Task: estimate the DD-r²SCANH result for SrHfF6 (Fm-3m, cubic) (relaxed from Fm-3m).
Answer: calculated energy band gap 13.60 eV

Task: estimate the PBEsol result for YAgAu2 (P4/mmm).
Answer: calculated energy band gap 0.00 eV

Q: What does HSE06 give for AgSnGaF6 (P312, trigonal) ((11-20) in-plane biaxial strain of -2%)?
A: The calculated energy band gap is 4.19 eV.

Task: estimate the HSE06 result for Ge2MgSe2Te (Immm, orthorhombic).
Answer: calculated energy band gap 0.46 eV